With r²SCAN, we obtain for LiCu2Br3 in Imm2 a volume of 23.3 Å³/atom.
With r²SCAN, we obtain for Y2Zn3P4 in P21/m a net moment of 0.00 μB/atom.